formula, case, theory, remark, mixing energy relative to isostructural PbSnS2 and PbSnSe2 sheets [meV/atom]
Pb2Sn2SeS3, sheet, PW91, doubtful: it includes the strain energy of another functional's geometry, 15.69